Computed values

orthorhombic YSc3Pd8Cu4 (Immm, #71), +0.75% uniaxial strain along [001] by r2SCAN meta-GGA -> longest distance from Cu to its first shell of neighbours 2.978 Å, mean transverse strain -0.247 %
monoclinic C4H12CuN2O4 (P2_1/c, #14), at 1 GPa by HSE06+D3 -> longest distance from Cu to its first shell of neighbours 2.018 Å, change in volume -4.529 %
SrCuSe2 (Cmcm), +1.2% biaxial strain in the (001) plane by r2SCAN meta-GGA -> longest distance from Cu to its first shell of neighbours 2.427 Å, strain normal to the (001) plane -0.562 %
Pt8Cu3AgGa4 (Immm), at 5 GPa by r2SCAN meta-GGA -> longest distance from Cu to its first shell of neighbours 2.941 Å, change in volume -2.235 %